First-principles data

A Zn atom (neighbours O at 1.93, 1.99 and 2.00 Å; H at 1.65 Å; nearest metal Zn at 2.84 Å; 1.65 Å from the defect) at an O vacancy holding one H (charge -1; as H on metal; the missing O was bonded to 1 In, 1 Ga and 2 Zn; nearest metals Zn at 1.9 Å, Zn at 2.0 Å, Ga at 2.0 Å, In at 2.2 Å and Zn at 2.8 Å) in amorphous In-Ga-Zn oxide (In:Ga:Zn = 1:3:6) was studied in HSE06 ΔSCF on r²SCAN geometries (remark: not checked against measurements; a learned potential made the glass; it may ionize in a larger cell; metals trap two of the electrons, and in HSE06 such forms are almost never as stable as charge +1; without the cell's charged background, about 0.2 eV higher per unit of positive charge), where its Zn 2p binding energy relative to the average for zinc in the defect-free film equals 0.19 eV.